r2SCAN predicts that cubic Laves phase Ni2Ca has an incompressibility of 100 GPa. r2SCAN gives GeNbO4 (P2_1/c, monoclinic) a magnetic moment per atom of 0.00 μB per atom. r2SCAN+rVV10 gives a (001) slab of ordered ZnSb0.5As0.5 (P2_12_12_1, orthorhombic) an E_vac − E_VBM of 4.72 eV. r2SCAN gives InCo3 (P4/nmm, tetragonal) (remark: the magnetic order is undecided) a magnetic moment per atom of 1.35 μB per atom. r2SCAN gives Sc4TcRuCdAl (P4/mmm) a formation energy from the elements of -0.46 eV per atom. r2SCAN+rVV10 predicts that BeZnMgS3 (Pca2_1, orthorhombic) has a magnetic moment per atom of 0.00 μB per atom. r2SCAN+U predicts that VAl2O4 (Pma2, orthorhombic) has a G-modulus of 111 GPa and a Young's modulus of elasticity of 284 GPa. HSE06 gives NiCm2HfAs2F4 (P3m1) a calculated E_g^dir of 0.85 eV, a D_calc of 10.00 g/cm3 and an energy above the convex hull of competing phases of 44 meV atom⁻¹.